{"formula": "single adatom of Co on Cu(111) with one quarter of its top-layer sites taken by Mn", "xc": "transition-state theory on r2SCAN+rVV10 with PBEsol's prefactor", "remark": "not checked against measurements; the added element's arrangement is assumed; the prefactor is assumed, and may be tenfold off", "exchange rate per path with a surface atom at 25 °C [s⁻¹]": 0.00024, "exchange rate per path with a surface atom at 100 °C [s⁻¹]": 0.42, "exchange rate per path with a surface atom at 250 °C [s⁻¹]": 2100, "exchange rate per path with a surface atom at 400 °C [s⁻¹]": 230000}